Computed values

Crystal; Symmetry; Theory; Result
Sc5Mg2; #139; r2SCAN meta-GGA; "single-crystal elastic constant C11 105 GPa; single-crystal elastic constant C12 8.6 GPa; single-crystal elastic constant C13 40.6 GPa; single-crystal elastic constant C33 70.8 GPa; single-crystal elastic constant C44 56.4 GPa; single-crystal elastic constant C66 21.6 GPa"
BaGaO(BO3); #56; r2SCAN meta-GGA; "single-crystal elastic constant C44 15.2 GPa; single-crystal elastic constant C55 32.0 GPa; single-crystal elastic constant C66 13.7 GPa"
La8Rh5Ir; #82; r2SCAN meta-GGA; single-crystal elastic constant C16 -0.9 GPa
C6H15BaO13P3; #2; r2SCAN+rVV10; "single-crystal elastic constant C45 -1.9 GPa; single-crystal elastic constant C46 0.9 GPa; single-crystal elastic constant C56 2.0 GPa"
CrHPO3·2H2O; #19; r2SCAN+U; "single-crystal elastic constant C11 66.3 GPa; single-crystal elastic constant C12 46.3 GPa; single-crystal elastic constant C13 40.8 GPa; single-crystal elastic constant C22 78.4 GPa; single-crystal elastic constant C23 35.3 GPa; single-crystal elastic constant C33 53.2 GPa"
BaCa4Se5; #12; r2SCAN+rVV10; single-crystal elastic constant C46 -9.0 GPa
Sc3AlO6; #148; r2SCAN meta-GGA; "single-crystal elastic constant C11 345 GPa; single-crystal elastic constant C12 115 GPa; single-crystal elastic constant C13 140 GPa; single-crystal elastic constant C33 272 GPa; single-crystal elastic constant C44 92.9 GPa; single-crystal elastic constant C14 -9.4 GPa"
MnCo2Sn3; #65; r2SCAN meta-GGA; "single-crystal elastic constant C44 57.9 GPa; single-crystal elastic constant C55 45.5 GPa; single-crystal elastic constant C66 62.0 GPa"